| crystal | space group | method | result |
|---|---|---|---|
| orthorhombic Sc$_{3}$Ir$_{4}$Si$_{4}$ | Immm | DFT-r2SCAN | E$_{form}$ -1.07 eV/atom |
| Ga2Se3 | P6122 | r2SCAN+rVV10 | gallium electric field gradient (V$_{zz}$) -5.17 ×10²¹ V/m²; Ga-site field-gradient asymmetry parameter 0.50; absolute value of eQV_zz/h at the gallium nucleus 21.4 MHz; highest NQR transition frequency for Ga 11.1 MHz |
| monoclinic PbPt(PO$_{4}$)$_{2}$ | C2/m | r2SCAN shifted to the HSE06 gap | energy at which direct absorption first reaches 1 per micrometre 3.47 eV; calculated energy difference ΔE (absorption onset minus band gap) 0.18 eV; energy at which direct absorption first reaches 10 per micrometre 4.56 eV; optical absorption coefficient for vertical transitions at a wavelength of 589 nm 0.00 per μm; limiting efficiency of a 0.5-micrometre-thick solar cell based on the direct absorption spectrum 1.1 % |
| Cs6NbP4 | P63mc | DFT-HSE06 | largest sphere-integrated P moment magnitude 0.17 μ_B; largest sphere-integrated Nb moment magnitude 0.11 μ_B |
| monoclinic BiSbF$_{8}$ | P2$_{1}$/m | r2SCAN+rVV10 | m$_{e}$* at 2° from c 0.59 m0; electron effective mass along the b axis 1.0 m0; electron effective mass at 2° from the normal to the bc plane 1.3 m0 |
| K5CuTeS2 | P4/mmm | r2SCAN+rVV10 | density of states effective mass for electrons 0.42 m0; effective conduction band density of states (300 K) 6.9e+18 per cm³; energy separation to the next conduction band 1.05 eV; hole effective mass 3.5 m0; effective hole mass for density of states calculations 5.3 m0; valence-band effective DOS at 300 K 3.1e+20 per cm³ |
| tetragonal PdSe | P4$_{2}$/mbc | DFT-r2SCAN | Pd–Se nearest-neighbor distance 2.43 Å |
| monoclinic Hf$_{2}$ZrPd$_{4}$P$_{4}$ | Pm | DFT-r2SCAN | stiffness matrix element C$_{44}$ 74.5 GPa; stiffness matrix element C$_{55}$ 59.9 GPa; stiffness matrix element C$_{66}$ 90.4 GPa; stiffness matrix element C$_{15}$ 2.6 GPa; stiffness matrix element C$_{25}$ -4.1 GPa; stiffness matrix element C$_{35}$ 9.6 GPa |
| NaAg3TiS4 | P-43m | DFT-r2SCAN | electron band mass 2.20 m0 |
| orthorhombic BaLa$_{2}$Se$_{4}$ | Cmcm | r2SCAN + SOC | spin-splitting energy ΔE (VB) 0.00 meV; spin-splitting parameter α of the valence band 0.00 eV Å; CB spin splitting 0.00 meV; spin-splitting parameter α of the conduction band 0.00 eV Å |
| monoclinic SrCuRuO$_{5}$ | C2/c | r2SCAN+U | ⟨V$_{Bader}$⟩(Sr) 16.1 Å^3; ⟨V$_{Bader}$⟩(Cu) 11.1 Å^3; ⟨V$_{Bader}$⟩(Ru) 9.3 Å^3; ⟨V$_{Bader}$⟩(O) 12.8 Å^3 |
| tetragonal CsKCdF$_{4}$ | I4mm | DFT-r2SCAN | density of states effective mass for electrons 0.52 m0; effective conduction band density of states (300 K) 9.4e+18 per cm³; energy separation to the next conduction band 2.70 eV; hole effective mass 3.0 m0; effective hole mass for density of states calculations 12 m0; valence-band effective DOS at 300 K 1.1e+21 per cm³ |